## am-Al2O3 with a surface F concentration of 7.2 at./nm², surface Al atom (bonded to F and 3 O, and to F of the adsorbate; 3.5 Å below the adsorbate-free surface's top heavy atom) beside reacted MoF6 (turned into F6MoO (with O from the slab, on Al)), at a coverage of 0.90/nm²
HSE06 ΔSCF on r2SCAN+rVV10 geometries results
remark: its lab check passed, but had no case like this; one small patch, and a learned potential made the glass; the surface is metastable, as it has a lower form; other products may be lower
core-level Al 2p3/2 binding-energy shift (relative to the substrate's own line): 0.30 eV